## α-cristobalite SiO2(101) surface with 4.9 single silanol groups per nm², band of the Si-O stretch of OH bonded to Si and Y (one mode per cell) at the reacting site before the step Y-O-H* + HfCl4 → Y-O-HfCl3* + HCl (earlier: YCp3 binds at O-H and loses Cp as CpH, then H2O replaces the grafted group's Cp with OH, releasing CpH (twice)), computational cell 1.6 nm² in area
r2SCAN+rVV10 results
remark: one OH had gained or lost an atom beforehand, which the equation doesn't show
average bond length for the stretching mode: 1.653 Å